DFT results

When the V₂MoPd(110) surface [P4/mmm, tetragonal] (slab thickness = 8.7 Å) is calculated with PBEsol, the density of states within about 0.2 eV of the Fermi energy is 0.954 states/eV per atom.